Compound  System  Theory  Remark  Result
the gas-phase dissociative electron attachment e⁻ + Cu(acac)(CNMe) → Cu(CNMe)⁻ (as loosely held pieces) + acac  CNMe: methyl isocyanide, acac: acetylacetonato  r2SCAN-D4//ωB97X-D3(BJ)  not checked against measurements  0 K thermochemical limit for the reaction 3.95 eV
amorphous InGaZnO4 of low density (4.75 g/cm³)  O atom (bonded to 1 In, 1 Ga and 1 Zn; 3.88 Å from the defect) at an O vacancy (charge +2; the missing O was bonded to 2 In and 1 Ga; nearest metals In at 2.2 Å, Ga at 2.3 Å, Zn at 2.8 Å and In at 3.3 Å)  LAK on r2SCAN geometries  such values missed their lab check; a learned potential made the glass; includes a lasting rearrangement of the glass  ¹⁷O QCC (C_Q) 3.96 MHz
gaseous As(NMe2)2⁻  singlet, anion of: bis(dimethylamido)arsenic  ωB97X-D3(BJ)  -  zero-point vibrational energy 4.421 eV
Pd_i in amorphous Ta36Si14N50  relaxed from the largest voids, site-averaged  DFT-r2SCAN  a learned potential made the glass  electrons lost by Pd at its resting site (Bader analysis) -0.23 e; volume assigned to palladium at rest by Bader partitioning of the charge density 17.4 Å^3; local moment on the Pd atom at its resting site 0.0 Bohr magnetons; minimum interatomic distance to Pd at its resting site 2.14 Å
the gas-phase dissociative ionization e⁻ + SnClBr2 → SnBr2 + Cl⁺ + 2 e⁻  -  r2SCAN-D4//ωB97X-D3(BJ)  not checked against measurements  0 K thermochemical limit for the reaction 15.13 eV
wurtzite Al0.75Sc0.25N with 8.33% B on the cation sublattice  (0001) film, +1% biaxial strain, one Al32Sc12B4N48 SQS  DFT-PBEsol  not checked against measurements  √(C_33^D/ρ) 8.82 km/s
pristine iridium (111) substrate  C atom (bonded to O and 2 C, and to Ir of the surface; C-O 1.39 Å, C-C 1.49 to 1.53 Å, C-surface Ir 2.15 Å) of intact adsorbed hexafluoroacetylacetone (enol), surface coverage 0.98 nm⁻²  r2SCAN+rVV10  -  z − z(top heavy atom of the adsorbate-free surface) 2.0 Å
Ru(0001) with a quarter monolayer of atomic oxygen adsorbed at hcp hollows in a (2×2) arrangement  C atom (bonded to 2 H, N and C; one of 2 alike) of intact adsorbed SiMe3(NEt2), surface coverage 0.99 nm⁻²  r2SCAN ΔSCF on r2SCAN+rVV10 geometries  not checked against measurements  core-level C 1s binding-energy shift (relative to C bonded to 2 H, N and C in gaseous SiMe3(NEt2), after adding the adsorbate-free surface's work function) -0.61 eV; initial-state part of the C 1s shift (relative to C bonded to 2 H, N and C in gaseous SiMe3(NEt2), after adding the adsorbate-free surface's work function) 1.15 eV; final-state (screening) part of the C 1s shift (relative to C bonded to 2 H, N and C in gaseous SiMe3(NEt2), after adding the adsorbate-free surface's work function) -1.76 eV
niobium substituted on the hafnium site at the 180° domain wall on (100) in ferroelectric Pca2_1 HfO2  tetragonal order retained and polar layers in registry across the DW, defect charge +1, site (0, 0, 0) of the nonpolar reference cell, 1 defect/51 Å² of DW  HSE06 on r2SCAN+rVV10 geometries  not checked against measurements; uncorrected for its images' field, which can attract the wall  magnitude of the defect energy difference between the two domains 0.006 eV
otherwise clean Si(001)-2×1, with one P atom in the nearest like top site that isn't bonded to the site  reaction PH2* → PH* + H* (decomposition of an adsorbed fragment; the group's H moves to a surface Si atom that is two bonds from its site, and its P atom bonds to a surface Si atom that is bonded to its site) at the two atoms of one dimer (Si-PH2 and Si-H), 2.36 nm² cell  r2SCAN+rVV10  a bare dimer is flat rather than buckled in some state; its electronic state is in doubt  change in the calculated reaction energy on including ZPE 0.00 eV
unimolecular decomposition MnH(CO)5⁻ → H + Mn(CO)5⁻ in vacuum  -  ωB97M-V//ωB97X-D3(BJ)  not checked against measurements; far from the other functionals; the double hybrid and the other functionals disagree  energy of dissociation at 0 K 0.89 eV
SiCl4 + clean bixbyite In2O3(111) system  coverage 0.56 per nm², reacted: split into SiCl3 (on O) and Cl (on In), 1 Si-Cl bond opened  r2SCAN+rVV10  not checked against measurements; other products may be lower  energy of reactive adsorption from the gas phase, negative for exothermic adsorption -3.28 eV